First-principles data

Pb<sub>5</sub>Se<sub>4</sub>Te (110) (C2/m, #12) (thickness t = 8.2 Å) was studied in WC (remark: doubtful: it includes the strain energy of another functional's geometry), where its surface formation energy equals 0.48 J/m^2.
InGaSSe (R3m) was studied in PBE+D3(BJ), where its average volume per atom equals 25.1 Å^3/atom.
Pb substituting for Ga in In3GaP4 (Amm2) (under -0.75% of biaxial strain in the (001) plane, 1 in 4) was studied in PET-OMat-S (machine-learned potential), where its ΔE<sub>sub</sub> equals 1.55 eV.
A neutral S-on-Se antisite (site 4 of 7) in Mo<sub>4</sub>SSe<sub>7</sub> (Pm, #6) (24-atom cell, chemical potentials of the pure elements) was studied in DFT (LDA) (remark: doubtful: it includes the strain energy of another functional's geometry), where its E<sub>f</sub> equals -0.47 eV.
Within PET-MAD-S 1.6 (machine-learned potential), In<sub>2</sub>Ga<sub>3</sub>As<sub>5</sub> (C2, #5) is found to have a Voigt–Reuss–Hill shear modulus of 34.07 GPa, a VRH Young's modulus of 85.68 GPa, a Poisson's ratio (Voigt–Reuss–Hill average) of 0.258, a calculated Vickers hardness (empirical relation) of 5.144 GPa, a polycrystalline longitudinal elastic wave velocity v<sub>l</sub> of 4.390 km s⁻¹ and a polycrystalline transverse sound velocity of 2.509 km s⁻¹.
Within DFT-PBEsol, Ti<sub>2</sub>NbCN<sub>2</sub> (001) (Immm, #71) (thickness t = 9.1 Å) is found to have a surface formation energy of 2.67 J/m^2.
Within DFT-PBE, a (001) film of W2MoSi6 (about 10 Å thick ({100} on the underlying tetragonal axes)) is found to have an a-axis lattice constant of 3.225 Å, a unit cell dimension b of 7.868 Å, a mean nearest-neighbour distance of 2.573 Å and a distance between the outermost atomic planes of 7.996 Å.
Within PBE+D3, Sb<sub>4</sub>SSe<sub>2</sub>Te<sub>3</sub> (Cm, #8) is found to have a computed min. direct gap of 0.162 eV.